Computed values

| Formula | System | Functional | Remark | Result |
|---|---|---|---|---|
| oxidation of the Ge-H bond in the SiGe cluster model Ge(SiH$_3$)F$_2$-H by aqueous peracetic acid | reactants plus 3 explicit H2O, etchant conc. 1 M, multistep oxidative route | ωB97M-V/C-PCM//B3LYP-D4 | this method missed its lab check; in ωB97M-V/SMD it lies below a neighboring minimum, so is no barrier from that side | G$_{rel}$ of the Ge–O bond-forming, H-transfer transition state TS1 (25 °C, zero at separated reactants) 32.9 kJ/mol |
| aqueous oxidation of the Si-H bond of Si(OH)-H on an edge of a ten-atom cage cut from silicon and capped with H, as on a (100) face (a cluster model of silicon) by H2O2 | reactants plus 3 explicit H2O, etchant conc. 1 M, multistep oxidative route | r2SCAN-D4/SMD//B3LYP-D4 | this method missed its lab check; in ωB97M-V/SMD it lies below a neighboring minimum, so is no barrier from that side | G$_{rel}$ of the Si–O bond-forming, H-transfer transition state TS1 (25 °C, zero at separated reactants) 56.4 kJ/mol |
| reaction Si(OH)$_3$-SiH$_3$ + H2O (Si-Si cleavage, aqueous, Si cluster model) | 4 additional explicit water molecules, pure water, associative mechanism | LC-ωPBE-D3(BJ)/SMD//B3LYP-D4 | this method missed its lab check; in ωB97M-V/SMD it lies below a neighboring minimum, so is no barrier from that side | free energy of the Si–O bond-forming transition state TS1 relative to the isolated reactants at 25 °C 58.1 kJ/mol |
| H$_2$SO$_4$-mediated Si–O bond scission in the SiO$_2$ model cluster Si(OH)$_3$-OSiH$_3$ in water | microsolvated by 3 additional H2O, c(preassociated etchant) = 1 mol/L, associative path | r2SCAN-D4/SMD//B3LYP-D4 | this method missed its lab check; in ωB97M-V/SMD it lies below a neighboring minimum, so is no barrier from that side | free energy of activation from the separated reactants to the first transition state at 25 °C (Si–O bond formation with 2 hydrogen transfers) 53.1 kJ/mol |
| the aqueous oxidation of the Si-Si bond of SiH2-Si on an edge of a ten-atom cage cut from silicon and capped with H, as on a (100) face (a cluster model of silicon) by H2O2 | 3 further explicit waters, etchant at 1 mol/L, multistep oxidation | ωB97M-V/SMD//B3LYP-D4 | this method missed its lab check; in ωB97M-V/SMD it lies below a neighboring minimum, so is no barrier from that side | free energy of activation from the separated reactants to the first transition state at 25 °C (Si–O bond formation with 2 hydrogen transfers) 102.9 kJ/mol |
| aqueous-phase rupture of the Zr–N linkage in Zr(OH)$_3$-NHZr(OH)$_3$, a molecular model of surface-oxidised zirconium nitride, by H$_2$O$_2$ whose O–O bond stays unbroken | with 3 extra explicit water molecules and 1 M etchant, route where the new group first attaches to the metal | ωB97M-V/SMD//B3LYP-D4 | this method missed its lab check; no saddle was found, so a constrained structure stands in for it; includes the metal's uptake of water; the metal may hold too few waters; forms with a further bridge, which can be much lower, were left out | free energy of the Zr–O bond-forming transition state TS1 relative to the isolated reactants at 25 °C -104.5 kJ/mol; ΔG$_{TS4}$ relative to the sum of the isolated reactants (Zr-N scission, T = 25 °C) -104.9 kJ/mol |
| the aqueous cleavage of the Sb-O bond of Sb(OH)2-OSb(OH)2 (a cluster model of the native oxide of a III-V compound of Sb) by HF with H3O⁺ | 3 further explicit waters, etchant at 1 mol/L, its parts already together, associative path | ωB97M-V/C-PCM//B3LYP-D4 | this method missed its lab check; no saddle was found, so a constrained structure stands in for it | G$_{rel}$ of the Sb–F bond-forming, H-transfer transition state TS1 (25 °C, zero at separated reactants) 47.7 kJ/mol; Gibbs free energy change from the isolated reactants to transition state 3 (antimony–oxygen bond scission) at 25 °C 12.8 kJ/mol |
| neutral Si–Ge bond hydrolysis in SiH$_2$(OH)–GeH$_3$ (SiGe cluster model) in water | 3 additional explicit water molecules, pure water, associative mechanism | LC-ωPBE-D3(BJ)/SMD//B3LYP-D4 | this method missed its lab check; in ωB97M-V/SMD it lies below a neighboring minimum, so is no barrier from that side | free energy of activation from the separated reactants to the first transition state at 25 °C (Si–O bond formation with 2 hydrogen transfers) 88.1 kJ/mol; G$_{rel}$(TS2) at 25 °C (Si–Ge bond rupture, isolated reactants = 0) 96.9 kJ/mol |
| aqueous oxidation of the Si-Si bond of Si(OSiH3)(SiH3)2-SiH3 (a cluster model of silicon under its native oxide) by peracetic acid | reactants plus 3 explicit H2O, etchant conc. 1 M, multistep oxidative route | PBE0-D3(BJ)/SMD//B3LYP-D4 | this method missed its lab check; in ωB97M-V/SMD it lies below a neighboring minimum, so is no barrier from that side | free energy of activation from the separated reactants to the first transition state at 25 °C (Si–O bond formation with 2 hydrogen transfers) 71.1 kJ/mol |
| H$_3$O⁺-assisted cleavage of the Ge–O bond by HF in water for the GeH$_2$(SiH$_3$)-OH cluster model of SiGe | microsolvated by 3 additional H2O, c(preassociated etchant) = 1 mol/L, associative path | PBE0-D3(BJ)/SMD//B3LYP-D4 | this method missed its lab check; no saddle was found, so a constrained structure stands in for it | G$_{rel}$ of the Ge–F bond-forming, H-transfer transition state TS1 (25 °C, zero at separated reactants) 30.0 kJ/mol; G$_{rel}$(TS2) at 25 °C (Ge–O bond rupture, isolated reactants = 0) 18.9 kJ/mol |
| the aqueous cleavage of the Si-O bond of C8H24O4Si4 (SMILES C[Si]1(C)O[Si](C)(C)O[Si:1](C)(C)[O:2][Si](C)(C)O1, between its mapped atoms) by acid hydrolysis with H3O⁺ | 3 further explicit waters, etchant at 1 mol/L, associative path | PBE0-D3(BJ)/SMD//B3LYP-D4 | this method missed its lab check; a structure keeps a stray imaginary mode; probably too high, as the hydronium must stay beside the bond | G$_{rel}$ of the Si–O bond-forming, H-transfer transition state TS1 (25 °C, zero at separated reactants) 95.1 kJ/mol |
| Si–N bond cleavage by aqueous HF$_2$⁻ in the silicon nitride cluster model SiF$_3$-NHSiH$_3$ | extra explicit waters: 3, etchant: 1 M, mechanism: associative | r2SCAN-D4/SMD//B3LYP-D4 | this method missed its lab check; the vibrations don't confirm a saddle | free energy of the Si–F bond-forming transition state TS1 relative to the isolated reactants at 25 °C 21.5 kJ/mol |